Simulation summary

When a Zn atom (bonded to 4 O at 1.93 to 2.13 Å) in a-InGaZnO4 (sample 4, generated by quenching, no defect introduced) is calculated with HSE06 on r2SCAN geometries (remark: such values missed their lab check; a learned potential made the glass), the QCC C_Q for Zn-67 is 23.9 MHz.